Calculated properties

## Y2CS in R3m
DFT-r2SCAN results
harmonic average of the effective mass of holes over crystal directions: 0.444 m0

## SrPt$_{2}$Au$_{3}$ in No. 191
BEEF-vdW results
lowest q = 0 optical phonon frequency ν$_{opt}$ (minus sign if imaginary): 38.33 cm⁻¹

## Ga$_{2}$PbBr$_{6}$ in No. 146, -1.5% (0001) biaxial strain
r²SCANh results
computed direct gap E$_{g}$,dir: 3.558 eV

## AgGaSe$_{2}$O$_{8}$ in No. 12
DFT-r2SCAN results
formation energy from the elements: -0.92 eV per atom